{"compound": "Zr₃N (zirconium nitride)", "space_group": "R-3c", "method": "PBEsol", "remark": "without LO-TO splitting", "highest phonon wavenumber at q = 0 (without LO–TO splitting) [cm^-1]": 517}